{"compound": "clean Ge(001)-(2×1)", "system": "reaction GeH3C4H9(g) → GeH2C4H9* + H* (dissociative adsorption) at neighbouring atoms of two dimers in one row (bare Ge and bare Ge), cell cross-section 2.56 nm² parallel to the surface", "method": "rev-vdW-DF2//r2SCAN+rVV10", "remark": "r2SCAN+rVV10 missed its lab check on barriers; a state with two lone dangling bonds may have a lower, spin-polarized form", "activation barrier (from the adsorbed state) [eV]": 0.57, "transition-state energy (relative to the separated reactants) [eV]": -0.02, "reverse barrier [eV]": 1.36, "overall barrier (largest rise from any state to a later one) [eV]": 0.57}
{"compound": "amorphous SiO₂ surface with 4.1 fluorine atoms per square nanometer", "system": "etch step (*O)SiF3 + HF(g) + H2O(g) → *OH + H2O(g) + SiF4(g) (HF breaking the last Si-O back bond, with H2O as the proton's relay; once the site has reacted with 2 HF), at the Si atom initially coordinated to three F at 1.56, 1.57 and 1.57 Å and one O at 1.60 Å, breaking the 1.60 Å bond, 1.45 nm² supercell", "method": "HSE06-D3(BJ)//r2SCAN+rVV10", "remark": "r2SCAN+rVV10 missed its lab check on barriers; a higher saddle may lie on the way; one patch of a glass that a learned potential made; one site of one small amorphous model; the saddle covers only part of the step; the saddle may be that of another motion; the surface is metastable, as it has a lower form", "activation barrier (from the adsorbed state) [eV]": 0.93, "transition-state energy (relative to the separated reactants) [eV]": -0.16, "reverse barrier (from the adsorbed products) [eV]": 0.64, "overall barrier (largest rise from any state to a later one, desorption included) [eV]": 1.14}
{"compound": "silicon (100)-(2×1) surface passivated with one NH₂ and one H per dimer, NH₂ groups in a line on one side of the dimer row", "system": "reaction N-H* + SiH2Cl2 → N-SiH2Cl* + HCl (first ligand exchange), cell cross-section 1.18 nm² parallel to the surface", "method": "ωB97M-V//r2SCAN+rVV10", "remark": "r2SCAN+rVV10 missed its lab check on barriers; a barrierless path may exist; a lower path may exist; the saddle covers only part of the step", "activation barrier (from the adsorbed state) [eV]": 0.32}
{"compound": "H/InN(0001), with the reaction site excluded from the H coverage", "system": "reaction NH3(g) + C2H5* → NH2* + C2H6(g) (exchange with a surface group; the molecule's H atom bonds to the surface group's C atom, and the rest of the molecule stays on the surface) at a surface In atom, H coverage of 3/4 monolayer, adjacent In-H group, surface supercell of 1.30 nm²", "method": "rev-vdW-DF2//r2SCAN+rVV10", "remark": "not checked against measurements", "activation barrier (from the adsorbed state) [eV]": 1.38, "transition-state energy (relative to the separated reactants) [eV]": -0.01, "reverse barrier (from the adsorbed products) [eV]": 0.51}
{"compound": "Cl-terminated Si(001)-(2×1) with one subsurface C atom directly below the reaction site", "system": "reaction SiCl2(g) + Cl* → SiCl3* (insertion in a surface bond) at a surface Si atom, cell cross-section 2.36 nm² parallel to the surface", "method": "RPBE//r2SCAN+rVV10", "remark": "not checked against measurements", "activation barrier (largest rise from a minimum to a saddle) [eV]": 0.99, "transition-state energy (relative to the separated reactants) [eV]": 1.16, "reverse barrier (largest rise from a minimum to a saddle) [eV]": 1.18}
{"compound": "beta-Si₃N₄ (0001) surface bearing 6.0 NH₂ and 6.0 NH per nm²", "system": "etch step (*N)2(*NH)Si(NH2) + HCl(g) + H2O(g) → (*N)2(*NH)SiCl + H2O(g) + NH3(g) (HCl replacing NH2, with H2O as the proton's relay), simulation cell with a 1.50 nm² cross-section parallel to the surface", "method": "ωB97M-V//r2SCAN+rVV10 with a CCSD(T) cluster correction", "remark": "r2SCAN+rVV10 missed its lab check on barriers; a higher saddle may lie on the way; the saddle covers only a later part of the step", "activation barrier (from the adsorbed state) [eV]": 2.13, "transition-state energy (relative to the separated reactants) [eV]": 0.60}
{"compound": "hydroxylated monoclinic HfO2(-111), with 2.3 terminal OH and 2.3 bridging OH per nm²", "system": "reaction O-H* + ZrBr4 → O-ZrBr3* + HBr (first ligand exchange), 1.31 nm² cell", "method": "rev-vdW-DF2//r2SCAN+rVV10", "remark": "r2SCAN+rVV10 missed its lab check on barriers; a barrierless path may exist; a higher saddle may lie on the way; a lower path may exist; other bonds change too", "activation barrier (from the adsorbed state) [eV]": 1.24, "transition-state energy (relative to the separated reactants) [eV]": -1.34, "reverse barrier (from the adsorbed products) [eV]": 0.28}
{"compound": "amorphous Al₂O₃ surface with an F coverage of 7.2 nm⁻²", "system": "ligand transfer F* + Si(CH3)3(NMe2) → NMe2* + SiF(CH3)3, which hands NMe2 to a top Al atom (originally bonded to 2 O and 2 F), simulation cell with a 1.11 nm² cross-section parallel to the surface", "method": "rev-vdW-DF2//r2SCAN+rVV10", "remark": "r2SCAN+rVV10 missed its lab check on barriers; a higher saddle may lie on the way; one patch of a glass that a learned potential made; the surface is metastable, as it has a lower form", "activation barrier (from the adsorbed state) [eV]": 1.03, "transition-state energy (relative to the separated reactants) [eV]": -0.09, "reverse barrier (from the adsorbed products) [eV]": 0.30, "overall barrier (largest rise from any state to a later one, desorption included) [eV]": 1.03}
{"compound": "amorphous phase of GeSe", "system": "reaction Ge-Ge + HF → Ge-F + H-Ge of one molecule with one Ge-Ge bond, reaction at the bond whose TS lies lowest of those examined", "method": "PBE0-D3(BJ) on r2SCAN+rVV10 geometries", "remark": "barely checked against measurements; a learned potential made the glass; probably about 0.2 eV too low, to judge by coupled cluster on molecules", "activation barrier (from the molecule's lowest state beside the bond) [eV]": 0.70}
{"compound": "hydroxylated monoclinic ZrO₂(001) surface bearing 7.5 bridging OH per nm²", "system": "reaction O-H* + SiH3(NiPr2) → O-SiH3* + HNiPr2 (first ligand exchange), calculated in a cell of 1.07 square nanometers", "method": "HSE06-D3(BJ)//r2SCAN+rVV10", "remark": "r2SCAN+rVV10 missed its lab check on barriers; other bonds change too; the saddle may be that of another motion", "activation barrier (from an intermediate) [eV]": 0.25, "transition-state energy (relative to the separated reactants) [eV]": -0.80, "reverse barrier (from the adsorbed products) [eV]": 0.94, "overall barrier (largest rise from any state to a later one, desorption included) [eV]": 0.87}
{"compound": "H-covered Si₀.₅Ge₀.₅(100) surface (2×1, 1 H on each dimer atom)", "system": "etch step (*Ge)(*Si)(*SiH)GeF + HF(g) → (*Si)(*SiH)GeF2 + *GeH (HF breaking the Ge-Ge back bond), Ge centre, starting bond lengths Ge–F 1.77 Å, Ge–Si 2.40 Å, Ge–Si 2.47 Å, Ge–Ge 2.44 Å, 2.44 Å bond cleaved, surface area per cell 1.22 nm²", "method": "HSE06-D3(BJ)//r2SCAN+rVV10 with a ωB97M-V cluster correction", "remark": "r2SCAN+rVV10 missed its lab check on barriers; one random arrangement of the alloy", "activation barrier (from the adsorbed state) [eV]": 1.99, "transition-state energy (relative to the separated reactants) [eV]": 1.48, "reverse barrier [eV]": 1.30}
{"compound": "amorphous La2Hf2O7", "system": "reaction La-O + H2O → La-OH + H-O of one molecule with one La-O bond, at one 2.5 Å bond picked for a low product, with the attacked La bonded to 7 O, and the leaving O to 2 Hf and 1 La at angles of 105° and 108° to the bond", "method": "rev-vdW-DF2 on r2SCAN+rVV10 geometries", "remark": "barely checked against measurements; a learned potential made the glass; other bonds change too; probably about 0.2 eV too low, to judge by coupled cluster on molecules; the search is unsure in glasses with a metal; next to no barrier is left with zero-point energy; the attacked bond doesn't fully break", "activation barrier (from the molecule's lowest state beside the bond) [eV]": 0.11}